1. monoclinic Cd2MgCs2Se4 (space group C2/m): HSE06 computed band gap 2.60 eV